Simulation summary

[r2SCAN+U] K2MoCl2F4 in C2/m, no. 12: 3p-projected electron count per K site in the occupied bands = 6.0, barycentre of the filled part of the K 3p band referenced to the valence band edge Ev = -11.85 eV, 4d-projected electron count per Mo site in the occupied bands = 3.6, barycentre of the filled part of the Mo 4d band referenced to the valence band edge Ev = -3.63 eV, 3p-projected electron count per Cl site in the occupied bands = 5.6, barycentre of the filled part of the Cl 3p band referenced to the valence band edge Ev = -1.85 eV
[r²SCAN] BaPd2Ga2Al in Cmcm, no. 63: 4p-projected electron count per Ga site in the occupied bands = 2.3, band center ε_4p − EF of occupied Ga states = -2.74 eV, 3p-projected electron count per Al site in the occupied bands = 2.3, band center ε_3p − EF of occupied Al states = -3.37 eV
[r²SCAN] HfMn6Al6 in Imm2, no. 44: 5d-projected electron count per Hf site in the occupied bands = 3.2, band center ε_5d − EF of occupied Hf states = -2.33 eV, 3d-projected electron count per Mn site in the occupied bands = 5.8, band center ε_3d − EF of occupied Mn states = -2.74 eV, 3p-projected electron count per Al site in the occupied bands = 2.4, band center ε_3p − EF of occupied Al states = -3.48 eV
[r²SCAN] Sr21In8Pb7 in Fm-3m, no. 225: 6p-projected electron count per Pb site in the occupied bands = 4.3, band center ε_6p − EF of occupied Pb states = -0.77 eV
[r2SCAN+U+rVV10] C8H16CoO12 in P-1: 2p-projected electron count per O site in the occupied bands = 4.9, barycentre of the filled part of the O 2p band referenced to the valence band edge Ev = -5.14 eV
[r²SCAN] Ca3PtAl3 in C2/m, no. 12: 5d-projected electron count per Pt site in the occupied bands = 9.2, band center ε_5d − EF of occupied Pt states = -3.78 eV, 3p-projected electron count per Al site in the occupied bands = 2.7, band center ε_3p − EF of occupied Al states = -2.04 eV
[r²SCAN] η-Mo3Mn3C: 4d-projected electron count per Mo site in the occupied bands = 5.2, band center ε_4d − EF of occupied Mo states = -2.64 eV, 3d-projected electron count per Mn site in the occupied bands = 5.7, band center ε_3d − EF of occupied Mn states = -2.70 eV, 2p-projected electron count per C site in the occupied bands = 3.2, band center ε_2p − EF of occupied C states = -4.90 eV
[r²SCAN] RbNbO(P2O7) in P2_1/c, no. 14: 4p-projected electron count per Rb site in the occupied bands = 6.0, barycentre of the filled part of the Rb 4p band referenced to the valence band edge Ev = -7.74 eV, 4d-projected electron count per Nb site in the occupied bands = 2.6, barycentre of the filled part of the Nb 4d band referenced to the valence band edge Ev = -3.41 eV, 3p-projected electron count per P site in the occupied bands = 1.1, barycentre of the filled part of the P 3p band referenced to the valence band edge Ev = -5.07 eV
[r²SCAN] Li3Y(BO3)2 in P2_1/c, no. 14: 4d-projected electron count per Y site in the occupied bands = 1.1, barycentre of the filled part of the Y 4d band referenced to the valence band edge Ev = -2.80 eV, 2p-projected electron count per B site in the occupied bands = 1.0, barycentre of the filled part of the B 2p band referenced to the valence band edge Ev = -4.05 eV, 2p-projected electron count per O site in the occupied bands = 5.0, barycentre of the filled part of the O 2p band referenced to the valence band edge Ev = -2.38 eV
[r²SCAN] InGa2Al in Pmmm, no. 47: 5s-projected electron count per In site in the occupied bands = 1.1, band center ε_5s − EF of occupied In states = -5.06 eV, 5p-projected electron count per In site in the occupied bands = 1.8, band center ε_5p − EF of occupied In states = -3.58 eV, 4s-projected electron count per Ga site in the occupied bands = 1.2, band center ε_4s − EF of occupied Ga states = -5.42 eV
[r²SCAN] Cr4Mn2Ga3C3 in C2/c: 4p-projected electron count per Ga site in the occupied bands = 2.2, band center ε_4p − EF of occupied Ga states = -3.81 eV, 2p-projected electron count per C site in the occupied bands = 3.3, band center ε_2p − EF of occupied C states = -4.54 eV
[r²SCAN] La2SiO4Te in Pbcm, no. 57: 5d-projected electron count per La site in the occupied bands = 1.3, barycentre of the filled part of the La 5d band referenced to the valence band edge Ev = -4.19 eV, 4f-projected electron count per La site in the occupied bands = 0.2, barycentre of the filled part of the La 4f band referenced to the valence band edge Ev = -3.28 eV, 3p-projected electron count per Si site in the occupied bands = 0.9, barycentre of the filled part of the Si 3p band referenced to the valence band edge Ev = -6.30 eV